{"compound": "hydroxylated α-Al₂O₃(0001) (15.3 bridging OH/nm²)", "system": "band of the bend of OH bonded to two Al and Ti (mixed with the bend of OH bonded to two Al; the 3rd highest in wavenumber of 4 such; one mode per cell) at the reacting site after the step O-SiMe3* + TiCl4 → O-TiCl3* + SiMe3Cl (earlier: SiMe3(NMe2) binds at O-H and loses NMe2 as HNMe2), cell area 1.4 nm²", "method": "rev-vdW-DF2", "remark": "such values missed their lab check in r2SCAN+rVV10; the product may have lower forms", "wave number (harmonic) [cm⁻¹]": 937}
{"compound": "hydroxylated m-HfO₂(-111) with 2.3 terminal and 2.3 bridging OH groups per nm²", "system": "band of the symmetric Mo-O stretch of O bonded to Hf and Mo (one mode per cell) at the reacting site before the step O-MoO2Cl* + H2O → O-MoO2(OH)* + HCl (earlier: MoO2Cl2 binds at O-H and loses Cl as HCl), cell area 1.3 nm²", "method": "rev-vdW-DF2", "remark": "such values missed their lab check in r2SCAN+rVV10", "wave number (harmonic) [cm⁻¹]": 851}
{"compound": "2H-MoS2", "space_group": "P63/mmc", "system": "C on S's site next to W on Mo's site, 2H polytype, at the measured lattice, charge -1, Cs symmetry, local vibrational mode: the 3rd highest of 3", "method": "HSE06", "wave number within the harmonic approximation [cm⁻¹]": 588}
{"compound": "a-SiO₂ surface at a coverage of 4.1 OH/nm²", "system": "band of the Si-O stretch of OH bonded to Si (mixed with the bend of OH bonded to Si; the 3rd highest in wavenumber of 3 such; one mode per cell) at the reacting site after the step O-H* + O-Ru(C5H5)* → (O)2Ru* + CpH (earlier: RuCp2 binds at O-H and loses Cp as CpH), cell area 1.5 nm²", "method": "rev-vdW-DF2", "remark": "such values missed their lab check in r2SCAN+rVV10; one small patch, and a learned potential made the glass; the product may have lower forms", "wave number (harmonic) [cm⁻¹]": 860}
{"compound": "OH-functionalized Si(111) surface with one group bonded to each top-layer Si", "system": "band of the bend of OH bonded to Si (mixed with the Si-O stretch of OH bonded to Si; motion of the slab's own bonds; 5 modes per cell) at the reacting site after the step O-H* + HfCl4 → O-HfCl3* + HCl, cell area 1.2 nm²", "method": "rev-vdW-DF2", "remark": "an idealized termination; the product may have lower forms", "ω_harm (intensity-weighted mean) [cm⁻¹]": 886}
{"compound": "otherwise hydrogen-terminated Ge(110) surface", "system": "gain peak (mostly the symmetric B-H stretch of BH2 bonded to two Ge) in the infrared difference spectrum (after less before, reacting groups only, field normal to the surface, 20 cm-1 line width) of the step B2H6(g) → BH3* + BH3(g) (at two bonded surface atoms (bare Ge and bare Ge)), cell area 1.4 nm²", "method": "r2SCAN+rVV10", "remark": "the product may have lower forms", "wave number (harmonic) [cm⁻¹]": 2538}
{"compound": "bixbyite In2O3", "space_group": "Ia-3", "system": "Si on In's site next to Ti on In's site, charge +2, C1 symmetry, local vibrational mode: the highest of 5 found about its light atoms, mainly a stretch of O-Si", "method": "r2SCAN", "remark": "its lab check passed, but had no case like this", "wave number within the harmonic approximation [cm⁻¹]": 788, "harmonic wavenumber for ²⁸Si → ³⁰Si isotopic substitution at the Si atom of the defect [cm⁻¹]": 781, "harmonic frequency ω with an O atom 1.68 Å away from the defect's Si labeled as ¹⁸O instead of ¹⁶O [cm⁻¹]": 763}
{"compound": "wurtzite GaN", "space_group": "P63mc", "system": "Mn on Ga's site next to interstitial Be, charge +1, Cs symmetry, local vibrational mode: the 2nd highest of 7", "method": "HSE06 at r2SCAN's lattice", "wave number within the harmonic approximation [cm⁻¹]": 799}
{"compound": "bare Mo(110)", "system": "band of the C-C stretch of CH bonded to two C and Mo (mixed with the bend of CH bonded to two C and two Mo; the 3rd highest in wavenumber of 3 such; one mode per cell) at the reacting site after the step C5H5* → C5H4* + H* (earlier: Cp is adsorbed alone), 1.1 nm² cell", "method": "r2SCAN+rVV10", "remark": "such values missed their lab check in r2SCAN+rVV10; the product may have lower forms", "wave number (harmonic) [cm⁻¹]": 1091, "harmonic frequency ω of the deuterated analog (D for H) [cm⁻¹]": 1045}
{"compound": "wurtzite AlN", "space_group": "P63mc", "system": "B on Al's site next to Y on Al's site, charge +1, Cs symmetry, local vibrational mode: the 2nd highest of 2", "method": "r2SCAN", "wave number within the harmonic approximation [cm⁻¹]": 964, "harmonic local-mode frequency with boron-10 substituted for the defect's boron-11 atom [cm⁻¹]": 992}
{"compound": "a-InGaZnO₄ surface at a coverage of 6.9 OH/nm²", "system": "band of the bend of OH bonded to two Zn (one mode per cell) at the reacting site after the step O-H* + WF6 → O-WF5* + HF, cell area 1.2 nm²", "method": "rev-vdW-DF2", "remark": "such values missed their lab check in r2SCAN+rVV10; one small patch, and a learned potential made the glass; the product may have lower forms", "wave number (harmonic) [cm⁻¹]": 890}
{"compound": "4H-SiC", "system": "V_Si-P_Si complex, 4H polytype, charge -3, Cs symmetry, local vibrational mode: the 2nd highest of 3 found about its light atoms, mostly of atoms other than the defect's P, in a phonon gap", "method": "r2SCAN", "remark": "its lab check passed, but had no case like this; the defect has a further local mode, which wasn't calculated", "wave number within the harmonic approximation [cm⁻¹]": 701, "harmonic frequency with ¹³C replacing one ¹²C atom 1.85 Å from the defect's P [cm⁻¹]": 684}
{"compound": "GaAs (gallium arsenide)", "system": "Ga_As-C_As complex, charge -1, Cs symmetry, local vibrational mode: the 3rd highest of 3", "method": "RPBE at r2SCAN's lattice", "remark": "the structure may be metastable in r2SCAN; may depend on the cell's size and k-points", "wave number within the harmonic approximation [cm⁻¹]": 556}
{"compound": "GaP (gallium phosphide)", "system": "Si_Ga-Mg_Ga complex, charge 0, Cs symmetry, further mode above the host's phonon bands: the highest of 3, largest on a Mg with 4 P as neighbours", "method": "r2SCAN", "wave number within the harmonic approximation [cm⁻¹]": 420}
{"compound": "(10-10) face of beta-Si₃N₄ carrying 4.5 NH₂ sites and 4.5 NH sites per nm²", "system": "band of the rock of NH2 bonded to Si (one mode per cell) at the reacting site after the step N-H* + SiMe3(NMe2) → N-SiMe3* + HNMe2, cell area 1.3 nm²", "method": "HSE06-D3(BJ)", "remark": "such values missed their lab check in r2SCAN+rVV10; the product may have lower forms", "wave number (harmonic) [cm⁻¹]": 945}
{"compound": "InAs(110), clean surface", "system": "band of the Mo-Cl stretch of Cl bonded to Mo (one mode per cell) at the reacting site after the step MoO2Cl2 → MoO2Cl* + Cl*, cell area 1.6 nm²", "method": "r2SCAN+rVV10", "remark": "the product may have lower forms", "wave number (harmonic) [cm⁻¹]": 446}
{"compound": "C", "space_group": "Fd-3m", "system": "N on C's site next to interstitial H, charge +1, C3v symmetry, local vibrational mode: the only one, mainly a stretch of N-H", "method": "RPBE at r2SCAN's lattice", "remark": "rough, as the stretch pulls hard on its neighbours", "wave number within the harmonic approximation [cm⁻¹]": 2627}
{"compound": "rhombohedral AlLaO₃", "system": "N_O-N_O complex, charge +2, C1 symmetry, local vibrational mode: the only one, mainly a stretch of N-N", "method": "PBEsol at r2SCAN's lattice", "remark": "its lab check passed, but had no case like this", "wave number within the harmonic approximation [cm⁻¹]": 1392}
{"compound": "pristine Ir(111)", "system": "band of the antisymmetric deformation of CH3 bonded to Si (6 modes per cell) at the reacting site before the step Cl* + SiMe3* → SiMe3Cl (earlier: SiMe3Cl dissociates at its bond to Cl), cell area 1.0 nm²", "method": "PBEsol", "remark": "such values missed their lab check in r2SCAN+rVV10", "ω_harm (intensity-weighted mean) [cm⁻¹]": 1360}
{"compound": "cubic Y₂O₃", "space_group": "Ia-3, #206", "system": "Si_Y-Ca_Y complex, charge 0, C1 symmetry, local vibrational mode: the highest of 4, mainly a stretch of O-Si", "method": "HSE06 at r2SCAN's lattice", "remark": "its lab check passed, but had no case like this", "wave number within the harmonic approximation [cm⁻¹]": 815}
{"compound": "pristine Al(111)", "system": "band of the C-O stretch of CO bonded to Ru (mixed with the C-O stretch of CO bonded to Al; the higher in wavenumber of 2 such; one mode per cell) at the reacting site after the step Ru(dmbd)(CO)3 → Ru(dmbd)(CO)2* + CO* (dmbd = 2,3-dimethylbutadiene), cell area 1.1 nm²", "method": "r2SCAN+rVV10", "remark": "such values missed their lab check in r2SCAN+rVV10; the product may have lower forms", "wave number (harmonic) [cm⁻¹]": 2013, "harmonic frequency ω of the deuterated analog (D for H) [cm⁻¹]": 2013}
{"compound": "HfZrO₄ (hafnium zirconium oxide)", "space_group": "Pc, #7", "system": "Si_Hf-Al_Hf complex, polar orthorhombic phase, Hf and Zr in alternate (001) planes, charge -1, C1 symmetry, local vibrational mode: the 3rd highest of 3", "method": "r2SCAN", "remark": "its lab check passed, but had no case like this", "wave number within the harmonic approximation [cm⁻¹]": 842, "harmonic wavenumber for ²⁸Si → ³⁰Si isotopic substitution at the Si atom of the defect [cm⁻¹]": 831, "harmonic frequency ω with an O atom 1.66 Å away from the defect's Si labeled as ¹⁸O instead of ¹⁶O [cm⁻¹]": 828}
{"compound": "pristine Ru(0001)", "system": "band of the in-plane vibration of H bonded to three Ru (the higher in wavenumber of 2 such; one mode per cell) at the reacting site after the step OMe* → H2C=O* + H* (earlier: OMe is adsorbed alone), cell area 1.0 nm²", "method": "PBEsol", "remark": "such values missed their lab check in r2SCAN+rVV10; the product may have lower forms", "wave number (harmonic) [cm⁻¹]": 872}
{"compound": "zinc-blende ZnS", "space_group": "F-43m, #216", "system": "point defect N_S, charge -1, Td symmetry, local vibrational mode: the 2nd highest of 2, mostly of atoms other than the defect's N, in a phonon gap", "method": "PBEsol at r2SCAN's lattice", "remark": "its lab check passed, but had no case like this", "harmonic vibrational frequency (64-site supercell, single k-point) [cm⁻¹]": 234}